We ran Quantum ESPRESSO (PBE, unrelaxed) on AuZn (B₂) (Zn richness: 0.8) and found that its mean specific surface energy is 0.748 J/m², its contribution of the dominant facets to the total surface area is 99.9 % and its mean work function ⟨φ⟩ is 4.74 eV.

We ran VASP (PBEsol) on NbW (B₂) (W richness: 0) and found that its mean specific surface energy is 2.32 J/m², its work function spread is 170 meV and its average surface stress σs is 2.60 N/m.

We ran VASP (PBEsol) on Cu₃Pt (L12, Pt richness 0.9) and found that its mean specific surface energy is 1.79 J/m² and its average surface stress σs is 1.78 N/m.

We ran VASP (PBEsol) on RhAl (B₂) (Al richness: 0.32) and found that its mean specific surface energy is 2.09 J/m², its contribution of the dominant facets to the total surface area is 99.6 % and its work function spread is 17 meV.